Computed values

At the r2SCAN molecular dynamics level, the recoil ejection of HfCl from the surface of amorphous HfO2 with 6.7 OH per nm², then modified (OH replaced by Cl: 3.3 per nm²) (kick along the outward normal to the group HfCl as a whole with ligands that it shared with its neighbours, which has 5 Hf-O, 1 Hf-Cl and 1 Cl-Hf bonds to the surface and whose Hf lies 3.39 Å below the highest atom, 1.19 nm² cell at 0 K, one trajectory after a recoil of 14.33 eV, the departing fragment being the kicked atoms with any ligands that hung on them, less any that have broken away) (remark: may be off, as the trajectory didn't conserve energy well; a learned potential made the glass) shows a greatest force pulling the departing fragment back of 7.64 eV/Å and a rise of the departing fragment at the greatest force of 0.75 Å. At the r2SCAN molecular dynamics level, the recoil ejection of AlF from the surface of fluorinated α-Al2O3(0001), with 15.3 bridging F per nm², then modified (O replaced by 2 F: 0.7 per nm²) (E<sub>recoil</sub> = 17.78 eV applied to AlF as a whole along the outward surface normal, 3 Al-F surface bonds, Al 1.63 Å below the topmost atom, 1.37 nm² cell, 0 K, single trajectory, desorbing fragment = kicked atoms and any ligands dragged along, minus those lost) shows a greatest force pulling the departing fragment back of 8.38 eV/Å and a rise of the departing fragment at the greatest force of 1.03 Å.